DFT results

Q: What does r2SCAN give for AlZn3La2Ge4 in P-4m2?
A: The minimum zinc–germanium bond distance d_min is 2.46 angstrom, the minimum aluminum–germanium bond distance d_min is 2.60 angstrom and the minimum lanthanum–germanium bond distance d_min is 3.25 angstrom.

Q: What does r2SCAN give for Co3Fe5 in Cmmm?
A: The minimum iron–cobalt bond distance d_min is 2.45 angstrom and the Fe–Fe nearest-neighbor distance is 2.46 angstrom.

Q: What does r2SCAN give for Ca6Cu2Zn in Immm?
A: The Cu–Cu nearest-neighbor distance is 2.43 angstrom, the minimum calcium–copper bond distance d_min is 2.98 angstrom and the minimum calcium–zinc bond distance d_min is 3.20 angstrom.

Task: estimate the r2SCAN result for Au2CoLa7 in C2/c.
Answer: minimum lanthanum–cobalt bond distance d_min 2.48 angstrom and minimum lanthanum–gold bond distance d_min 3.04 angstrom

Q: What does r2SCAN give for Sc3O7As in R3m?
A: The minimum arsenic–oxygen bond distance d_min is 1.67 angstrom and the minimum scandium–oxygen bond distance d_min is 2.02 angstrom.

Task: estimate the r2SCAN result for Sr2Fe4CP3 in Amm2.
Answer: minimum iron–carbon bond distance d_min 1.95 angstrom, minimum iron–phosphorus bond distance d_min 2.25 angstrom and minimum strontium–phosphorus bond distance d_min 3.11 angstrom

Q: What does r2SCAN give for Ba8Ag2In3 in Cmmm?
A: The minimum barium–indium bond distance d_min is 3.60 angstrom and the minimum barium–silver bond distance d_min is 3.61 angstrom.

Q: What does r2SCAN give for Mg3BaGeN4 in Cm?
A: The minimum germanium–nitrogen bond distance d_min is 1.83 angstrom, the minimum magnesium–nitrogen bond distance d_min is 2.04 angstrom and the minimum barium–nitrogen bond distance d_min is 2.80 angstrom.

Task: estimate the r2SCAN result for AmCu3Ba2O6 in P4/mmm.
Answer: minimum copper–oxygen bond distance d_min 1.80 angstrom, minimum americium–oxygen bond distance d_min 2.45 angstrom and minimum barium–oxygen bond distance d_min 2.79 angstrom

Task: estimate the r2SCAN result for InAgMgLa in F-43m.
Answer: minimum lanthanum–silver bond distance d_min 3.19 angstrom, minimum lanthanum–indium bond distance d_min 3.19 angstrom and minimum magnesium–silver bond distance d_min 3.19 angstrom

Q: What does r²SCAN+rVV10 give for NaK2OCl in Amm2?
A: The minimum sodium–oxygen bond distance d_min is 2.18 angstrom, the minimum potassium–oxygen bond distance d_min is 2.60 angstrom and the minimum potassium–chlorine bond distance d_min is 3.39 angstrom.

Q: What does r²SCAN+rVV10 give for U3Rb2S6 in C2/m?
A: The minimum uranium–sulfur bond distance d_min is 2.76 angstrom and the minimum rubidium–sulfur bond distance d_min is 3.36 angstrom.

Q: What does r²SCAN+rVV10 give for Sr3Cu in Cmcm?
A: The minimum strontium–copper bond distance d_min is 3.14 angstrom.

Task: estimate the r2SCAN result for Pd4MgY in F-43m.
Answer: Pd–Pd nearest-neighbor distance 2.65 angstrom, minimum magnesium–palladium bond distance d_min 3.12 angstrom and minimum yttrium–palladium bond distance d_min 3.12 angstrom

Task: estimate the r²SCAN+rVV10 result for BaAgSn2S6 in C2/c.
Answer: minimum tin–sulfur bond distance d_min 2.41 angstrom, minimum silver–sulfur bond distance d_min 2.42 angstrom and minimum barium–sulfur bond distance d_min 3.25 angstrom

Task: estimate the r2SCAN result for Dy3NSe3 in Pnma.
Answer: minimum dysprosium–nitrogen bond distance d_min 2.17 angstrom and minimum dysprosium–selenium bond distance d_min 2.81 angstrom

Task: estimate the r²SCAN+rVV10 result for GaInCa2Se5 in Cmc2_1.
Answer: minimum gallium–selenium bond distance d_min 2.35 angstrom, minimum indium–selenium bond distance d_min 2.62 angstrom and minimum calcium–selenium bond distance d_min 2.96 angstrom

Q: What does r²SCAN+U give for Mn2Li2OF6 in P-1?
A: The minimum manganese–fluorine bond distance d_min is 1.85 angstrom, the minimum manganese–oxygen bond distance d_min is 1.89 angstrom and the minimum lithium–fluorine bond distance d_min is 1.90 angstrom.

Task: estimate the r²SCAN+rVV10 result for C20H34N4O4S2 in P-1.
Answer: minimum carbon–sulfur bond distance d_min 1.74 angstrom

Q: What does r2SCAN give for Sc8P3NS4 in R-3m?
A: The minimum scandium–nitrogen bond distance d_min is 2.38 angstrom, the minimum scandium–phosphorus bond distance d_min is 2.56 angstrom and the minimum scandium–sulfur bond distance d_min is 2.62 angstrom.

Task: estimate the r2SCAN result for FrSbP2O8 in P-3.
Answer: minimum phosphorus–oxygen bond distance d_min 1.48 angstrom, minimum antimony–oxygen bond distance d_min 1.96 angstrom and minimum francium–oxygen bond distance d_min 3.19 angstrom

Q: What does r²SCAN+U give for MnK2F5 in C2/c?
A: The minimum manganese–fluorine bond distance d_min is 1.85 angstrom and the minimum potassium–fluorine bond distance d_min is 2.58 angstrom.

Q: What does r²SCAN+rVV10 give for UCaI6 in C2/c?
A: The minimum uranium–iodine bond distance d_min is 3.01 angstrom and the minimum calcium–iodine bond distance d_min is 3.11 angstrom.

Q: What does r2SCAN give for CuPtBa2 in P2_1/m?
A: The minimum platinum–copper bond distance d_min is 2.64 angstrom and the minimum barium–copper bond distance d_min is 3.20 angstrom.

Q: What does r²SCAN+U give for Cu2FeSbO6 in Ibca?
A: The minimum copper–oxygen bond distance d_min is 1.91 angstrom, the minimum antimony–oxygen bond distance d_min is 1.96 angstrom and the minimum iron–oxygen bond distance d_min is 1.97 angstrom.

Task: estimate the r2SCAN result for NpU3Rb2O12 in R-3m.
Answer: minimum neptunium–oxygen bond distance d_min 2.06 angstrom, minimum uranium–oxygen bond distance d_min 2.11 angstrom and minimum rubidium–oxygen bond distance d_min 3.34 angstrom

Task: estimate the r2SCAN result for NiAs-type VP in P63/mmc.
Answer: minimum vanadium–phosphorus bond distance d_min 2.42 angstrom

Q: What does r2SCAN give for InRh5S8 in F-43m?
A: The minimum rhodium–sulfur bond distance d_min is 2.38 angstrom and the minimum indium–sulfur bond distance d_min is 2.46 angstrom.

Q: What does r2SCAN give for TaMoMn4 in F-43m?
A: The Mn–Mn nearest-neighbor distance is 2.46 angstrom, the minimum molybdenum–manganese bond distance d_min is 2.89 angstrom and the minimum tantalum–manganese bond distance d_min is 2.89 angstrom.

Task: estimate the r2SCAN result for MoPaErO6 in P4_2nm.
Answer: minimum molybdenum–oxygen bond distance d_min 2.03 angstrom, minimum protactinium–oxygen bond distance d_min 2.16 angstrom and minimum erbium–oxygen bond distance d_min 2.20 angstrom

Task: estimate the r2SCAN result for Sc2Hf2Ag in I4/mmm.
Answer: minimum scandium–silver bond distance d_min 2.98 angstrom and Hf–Hf nearest-neighbor distance 3.11 angstrom

Task: estimate the r²SCAN+U result for Mn2RaO4 in P2_1/m.
Answer: minimum manganese–oxygen bond distance d_min 1.90 angstrom and minimum radium–oxygen bond distance d_min 2.61 angstrom